Computed values

EuCu4P3 in P4/mmm
functional: HSE06
elastic constant C13: 69.17 GPa
elastic constant C33: 169.2 GPa
elastic constant C44: 69.64 GPa
largest spin moment on one atom: 6.900 μB
Poisson's ratio (Hill average): 0.254
longitudinal speed of sound in a polycrystal: 5.117 km/s

La2CCl2 in P-3m1
functional: r2SCAN+D3(BJ)
elastic constant C13: 15.40 GPa
elastic constant C33: 33.78 GPa
elastic constant C44: 10.22 GPa
Poisson's ratio (Hill average): 0.281

MgYAg2 in P4/mmm
functional: r2SCAN
elastic constant C13: 59.21 GPa
elastic constant C33: 101.8 GPa
elastic constant C44: 31.07 GPa
Poisson's ratio (Hill average): 0.332
longitudinal speed of sound in a polycrystal: 3.946 km/s
transverse speed of sound in a polycrystal: 1.977 km/s

NaMgYI6 in P312
functional: PBEsol
elastic constant C13: 9.01 GPa
elastic constant C33: 19.21 GPa
elastic constant C44: 5.82 GPa
Poisson's ratio (Hill average): 0.305
longitudinal speed of sound in a polycrystal: 2.364 km/s
transverse speed of sound in a polycrystal: 1.253 km/s

Co3Ni5 intermetallic in I-4m2, no. 119
functional: PBEsol
elastic constant C13: 190.2 GPa
elastic constant C33: 330.4 GPa
elastic constant C44: 164.6 GPa
largest spin moment on one atom: 1.712 μB
Poisson's ratio (Hill average): 0.286
longitudinal speed of sound in a polycrystal: 6.442 km/s

S2SeTeZn4 in P3m1, no. 156
functional: PBEsol
elastic constant C13: 39.21 GPa
elastic constant C33: 127.8 GPa
elastic constant C44: 23.28 GPa
Poisson's ratio (Hill average): 0.311
longitudinal speed of sound in a polycrystal: 4.570 km/s
transverse speed of sound in a polycrystal: 2.393 km/s

Rb2CuCl3 in I4/mmm
functional: PBEsol
elastic constant C13: 7.37 GPa
elastic constant C33: 50.27 GPa
elastic constant C44: 4.35 GPa
Poisson's ratio (Hill average): 0.292
longitudinal speed of sound in a polycrystal: 2.697 km/s
transverse speed of sound in a polycrystal: 1.460 km/s

GaNi2O6P in R3, no. 146
functional: r2SCAN
elastic constant C13: 111.7 GPa
elastic constant C33: 340.3 GPa
elastic constant C44: 70.85 GPa
largest spin moment on one atom: 1.644 μB
Poisson's ratio (Hill average): 0.317
longitudinal speed of sound in a polycrystal: 7.494 km/s

ordered Mg0.5Cd0.5Te in P-4m2, no. 115
functional: LDA
elastic constant C13: 36.59 GPa
elastic constant C33: 52.43 GPa
elastic constant C44: 18.29 GPa
Poisson's ratio (Hill average): 0.357
longitudinal speed of sound in a polycrystal: 3.503 km/s
transverse speed of sound in a polycrystal: 1.653 km/s

BaEu4Y4 intermetallic in I4/mmm, no. 139
functional: PBEsol
elastic constant C13: 20.73 GPa
elastic constant C33: 34.27 GPa
elastic constant C44: 23.90 GPa
largest spin moment on one atom: 7.124 μB
Poisson's ratio (Hill average): 0.257
longitudinal speed of sound in a polycrystal: 2.735 km/s

MgTaCo6 intermetallic in P4/mmm, no. 123
functional: PBEsol
elastic constant C13: 178.0 GPa
elastic constant C33: 238.4 GPa
elastic constant C44: 116.0 GPa
largest spin moment on one atom: 1.615 μB
Poisson's ratio (Hill average): 0.332
longitudinal speed of sound in a polycrystal: 5.538 km/s

FePdS2 (iron palladium sulfide) in P-6m2, no. 187
functional: HSE06
elastic constant C13: 52.92 GPa
elastic constant C33: 328.0 GPa
elastic constant C44: 20.02 GPa
largest spin moment on one atom: 3.083 μB
Poisson's ratio (Hill average): 0.307
longitudinal speed of sound in a polycrystal: 4.521 km/s

Sc2OsCu intermetallic in P4/mmm, no. 123
functional: PBEsol
elastic constant C13: 91.55 GPa
elastic constant C33: 158.3 GPa
elastic constant C44: 64.94 GPa
Poisson's ratio (Hill average): 0.300
longitudinal speed of sound in a polycrystal: 4.834 km/s
transverse speed of sound in a polycrystal: 2.585 km/s

NbPt2Co intermetallic in P4/mmm, no. 123
functional: HSE06
elastic constant C13: 204.4 GPa
elastic constant C33: 423.8 GPa
elastic constant C44: 153.4 GPa
Poisson's ratio (Hill average): 0.290
longitudinal speed of sound in a polycrystal: 5.377 km/s
transverse speed of sound in a polycrystal: 2.921 km/s

KLaI4 (potassium lanthanum iodide) in P4/mmm, no. 123
functional: LDA+SOC
elastic constant C13: 10.49 GPa
elastic constant C33: 33.81 GPa
elastic constant C44: 4.99 GPa
Poisson's ratio (Hill average): 0.325
longitudinal speed of sound in a polycrystal: 2.759 km/s
transverse speed of sound in a polycrystal: 1.404 km/s

RbZnP (rubidium zinc phosphide) in P-6m2, no. 187
functional: r2SCAN
elastic constant C13: 9.08 GPa
elastic constant C33: 60.50 GPa
elastic constant C44: 16.43 GPa
Poisson's ratio (Hill average): 0.218
longitudinal speed of sound in a polycrystal: 4.462 km/s
transverse speed of sound in a polycrystal: 2.678 km/s